Calculated properties

At the r²SCAN level, CrPd6Pt (P4/mmm) shows a calculated band gap with spin-orbit coupling of 0.00 eV.